Simulation summary

Compound & Space group & Case & Functional & Remark & Result \\
\hline
Ge2Sb4S3Te5 & Pm & sheet, 2 layers & PW91 & - & theoretical bandgap 0.00 eV \\
ordered In₀.₄Al₀.₆As₀.₂Sb₀.₈ & R3m & - & MACE-MPA-0 (machine-learned potential) & - & Voigt–Reuss–Hill shear modulus 21.02 GPa; isotropic Young's modulus in the Voigt–Reuss–Hill (VRH) scheme 54.87 GPa; c11 79.16 GPa; c12 32.45 GPa; c13 27.86 GPa; c33 88.24 GPa \\
AsSbCl₃I₃ & P3 & free-standing 2D crystal, 2 layers & PBE+D3(BJ) & doubtful & conduction band minimum below the vacuum level 4.72 eV \\
InAs (indium monoarsenide) & - & neutral In vacancy, 32-atom cell, In-rich & MACE-MPA-0 (machine-learned potential) & - & formation energy E_f 1.84 eV \\
GeSiO4 & P21 & neutral O vacancy (site 2 of 4), 24-atom cell & DFT (PBEsol) & - & average displacement of first-nearest-neighbor atoms away from the defect site -0.275 angstrom; maximum host-atom displacement 0.374 angstrom \\
RbO & Immm & - & SevenNet-l3i5 (machine-learned potential) & - & average volume per atom 23.4 Å³/atom \\
MoHf & Cmmm & - & DFT (PBE) & - & electronic DOS in a window of about ±0.2 eV centered on the Fermi energy 1.066 states/eV per atom; mean carrier speed at the Fermi energy 5.286 10⁵ m/s \\
InScYN₃ & Imm2 & (010) slab, 4.7 Å film & r2SCAN meta-GGA & - & ionization energy 3.90 eV \\
VTiHf₂O₈ & Cmm2 & neutral vanadium-on-Hf antisite defect (site 2 of 2), 24-atom cell & DFT (PBE) & - & electronic DOS in a window of about ±0.4 eV centered on the Fermi energy 0.321 states/eV per atom; spin polarization near the Fermi level 96.12 %; M_tot per cell 3 μ_B; highest spin magnetic moment among all atomic sites 0.893 μ_B \\
Ga₃Ge₂ & R-3m & neutral Ge-on-Ga antisite defect (next to 9 Ga and 3 Ge), 35-atom cell & DFT (PBEsol) & - & electronic DOS in a window of about ±0.4 eV centered on the Fermi energy 0.441 states/eV per atom \\
ordered Ta₀.₅Nb₀.₅Al₃ & C2/m & neutral Al vacancy (next to 8 Al, 1 Nb and 3 Ta), 24-atom cell, from the pure elements & PET-OMat-S (machine-learned potential) & - & formation energy E_f 2.24 eV \\
WNbO₄ & F222 & - & r2SCAN meta-GGA & - & electronic DOS in a window of about ±0.4 eV centered on the Fermi energy 0.227 states/eV per atom \\
InTaSe₂ & P-6m2 & - & DFT (PBEsol) & - & lattice parameter a 3.389 angstrom; unit-cell edge length c 9.220 angstrom; crystallographic density D_x 8.215 g/cm^3; ⟨d_NN⟩ 2.664 angstrom; shortest interatomic contact 2.572 angstrom \\
GeSi5 & P-1 & neutral Si interstitial, 24-atom cell & DFT (PBE) & - & maximum host-atom displacement 1.465 angstrom \\
K2NaCl3 & P-3m1 & Cs substituting for K, 1 in 8 & DFT (PBEsol) & - & lattice parameter a 4.277 angstrom; unit-cell edge length c 10.61 angstrom; mean dopant-site bond length (CN = 6) 3.257 angstrom; change in cell volume per atom 3.293 % \\
CoTiGe₂Si₂ & R3m & neutral Ti self-interstitial, 24-atom cell, from the pure elements & RPBE & doubtful: it includes the strain energy of another functional's geometry & formation energy E_f 0.57 eV \\
GaAlN2 & Pmn21 & (100) surface, 7.9 Å film & HSE06@PBE & - & theoretical bandgap 3.52 eV \\
TiGeSi₂C₂Sn₂ & P3m1 & - & SevenNet-l3i5 (machine-learned potential) & - & formation energy 0.50 eV per atom \\
YScO₃ (yttrium orthoscandate) & R3 & - & SevenNet-0 (machine-learned potential) & - & average volume per atom 14.0 Å³/atom \\
ordered W₀.₅Mo₀.₅Se₂ & - & Sb at the Se position (next to 2 Mo and 1 W) in a sheet, 1 in 24 & DFT (PBE) & - & vacuum work function 5.10 eV \\
HfTiSi2 & Pmc21 & (010) surface, 15.4 Å film & DFT (PBE) & - & γ_surf 2.36 J m-2 \\
Sn₄Pt & Ccce & (001) slab, 12.8 Å film & r2SCAN+SOC & - & electronic DOS in a window of about ±0.2 eV centered on the Fermi energy 0.426 states/eV per atom \\
ordered Sb₂Se₀.₅Te₂.₅ & C2/m & free-standing 2D crystal, 2 layers & PBE+D3(BJ) & - & conduction band minimum below the vacuum level 4.35 eV \\
TaScB₄ & Pmmm & - & DFT-LDA & - & electronic DOS in a window of about ±0.4 eV centered on the Fermi energy 0.112 states/eV per atom \\
ordered Mg₁.₅Zn₀.₅SiO₄ & P-3m1 & - & PBEsol+D3(BJ) & - & average electron effective mass 0.39 m₀ \\
Zr3CN2 & Immm & (010) surface, 6.9 Å film & optB88-vdW & - & electronic DOS in a window of about ±0.2 eV centered on the Fermi energy 0.301 states/eV per atom \\
B2CS & R3m & neutral H interstitial, 28-atom cell, from the pure elements & SevenNet-0 (machine-learned potential) & - & formation energy E_f -0.08 eV \\
Pt₃ZrSeS₇ & - & free-standing 2D crystal & r2SCAN meta-GGA & doubtful: the cell and its end members may not have kept one structure & mixing energy relative to isostructural Pt₄SeS₇ and Zr₄SeS₇ sheets 65.04 meV per atom \\
PdPtSi₂ & Pmc2₁ & (010) slab, 12.0 Å film & DFT (PBEsol) & - & ⟨d_NN⟩ 2.398 angstrom; z_max − z_min of the slab's atomic positions 10.76 angstrom; shortest interatomic contact 2.363 angstrom \\
TiSbSe₂Te₂ & Pm & free-standing 2D crystal, 2 layers & DFT (PBE) & - & electronic DOS in a window of about ±0.2 eV centered on the Fermi energy 0.347 states/eV per atom \\
2H-WSSe & - & free-standing 2D crystal, 3 layers & PBE+D3(BJ) & doubtful & conduction band minimum below the vacuum level 3.30 eV \\
ZnMg₂O₃ & Immm & (001) slab, 4.5 Å film & HSE06 hybrid DFT & - & conduction band minimum below the vacuum level 3.14 eV \\